Computed values

H–Si(100)(2×1) with one Si–H bond per dimer atom, band of the Si-Si stretch of Si bonded to C, two Cl and Si (mixed with the symmetric Si-Cl stretch of Cl bonded to Si; motion of the slab's own bonds; one mode per cell) at the reacting site after the step Si-H* + Si(nPr)Cl3 → Si-Si(nPr)Cl2* + HCl, lateral cell size 1.2 nm² / PBEsol (remark: not checked against measurements; the product may have lower forms; rough, from few k-points) / in-plane IR intensity per cell (x + y) 25 km/mol
antipolar orthorhombic (Pbca) Hf0.5Zr0.5O2 with Mo on 12.5% of the cation sites and compensating vacancies on 6.25% of the cation sites, stress-free, one quasi-random Zr14Hf12Mo4O64 cell / LDA (remark: not checked against measurements) / shortest lattice parameter of the pseudocubic cell 4.938 Å / middle pseudocubic lattice parameter 4.995 Å / pseudocubic long-axis length 5.184 Å
amorphous multicomponent oxide with In, Ga and Zn cations in a mole ratio of 4:1:1, O atom (bonded to 4 In; 2.94 Å from the defect) at an O vacancy holding two H (charge +2; as one H on metal and a hydroxyl; the missing O was bonded to 3 In and 1 Zn; nearest metals Zn at 1.9 Å, In at 2.1 Å, In at 2.2 Å, In at 2.4 Å and In at 3.6 Å) / r2SCAN (remark: not checked against measurements; a learned potential made the glass; without the cell's charged background, about 0.2 eV higher per unit of positive charge; with the core hole its sign may differ) / initial-state oxygen 1s core-electron binding energy minus its mean value in the film without defects 0.21 eV / initial-state ΔBE(O 1s) vs. the same atom without the defect 0.15 eV
BuNH2 adsorbed on hydroxylated monoclinic HfO2(-111), with 2.3 terminal OH and 2.3 bridging OH per nm², adsorbed as the whole molecule, 0.76 per square nanometre / r2SCAN+rVV10 (remark: not checked against measurements) / adsorbate binding energy Eb (more negative = stronger binding) -1.76 eV